First-principles data

Q: What does band alignment in G0W0 (on r²SCAN's bands) give for the Li2(NH3)Te (001) surface (P21/c, #14)?
A: The G0W0 ionization potential of the most stable surface is 3.73 eV and the electron affinity χ at the G_0W_0 level is -0.80 eV.

Q: What does band alignment in G0W0 (on r²SCAN's bands) give for the TlCrReO8 (0001) surface (P-3, #147)?
A: The G0W0 ionization potential of the most stable surface is 10.14 eV and the electron affinity χ at the G_0W_0 level is 6.32 eV.

Task: estimate the G₀W₀@r²SCAN, with the vacuum from r²SCAN result for the Ca3SiO5 (100) surface (P4/ncc, #130) (remark: about 2.0 eV more on a face of like energy).
Answer: G0W0 ionization potential of the most stable surface 5.85 eV and one-shot GW electron affinity at the most stable facet -0.84 eV

Task: estimate the band alignment in G0W0 (on r²SCAN's bands) result for the Na2(BH4)Cl (100) surface (I41/a, #88).
Answer: G0W0 ionization potential of the most stable surface 9.20 eV and one-shot GW electron affinity at the most stable facet -0.39 eV

Task: estimate the band alignment in G0W0 (on r²SCAN's bands) result for the (0001) surface of Na2BaO2 (P-3m1) (remark: about 0.4 eV more on a face of like energy).
Answer: G0W0 ionization potential of the most stable surface 4.24 eV and electron affinity χ at the G_0W_0 level -0.77 eV

Task: estimate the band alignment in G0W0 (on r²SCAN's bands) result for the ordered Sn0.75Ge0.25S2 (0001) surface (R-3m, #166).
Answer: G0W0 ionization potential of the most stable surface 7.65 eV and electron affinity χ at the G_0W_0 level 5.80 eV

Task: estimate the G₀W₀@r²SCAN, with the vacuum from r²SCAN result for the alpha-LaB3O6 (001) surface.
Answer: G0W0 ionization potential of the most stable surface 8.55 eV and one-shot GW electron affinity at the most stable facet -0.29 eV

Task: estimate the band alignment in G0W0 (on r²SCAN's bands) result for the Cd2SCl2 (0001) surface (P-3m1, #164).
Answer: G0W0 ionization potential of the most stable surface 8.02 eV and electron affinity χ at the G_0W_0 level 4.52 eV

Task: estimate the band alignment in G0W0 (on r²SCAN's bands) result for the MgBeS2 (110) surface (I-42d, #122).
Answer: G0W0 ionization potential of the most stable surface 7.79 eV and electron affinity χ at the G_0W_0 level 2.69 eV

Task: estimate the band alignment in G0W0 (on r²SCAN's bands) result for the (110) surface of GeSi7C8 (F-43m).
Answer: G0W0 ionization potential of the most stable surface 7.07 eV and electron affinity χ at the G_0W_0 level 4.44 eV

Q: What does band alignment in G0W0 (on r²SCAN's bands) give for the TlV3O8 (100) surface (P21/m, #11)?
A: The G0W0 ionization potential of the most stable surface is 7.62 eV and the electron affinity χ at the G_0W_0 level is 4.41 eV.

Q: What does band alignment in G0W0 (on r²SCAN's bands) give for the RbClO4 (10-10) surface (P6222, #180)?
A: The G0W0 ionization potential of the most stable surface is 10.14 eV and the one-shot GW electron affinity at the most stable facet is 0.31 eV.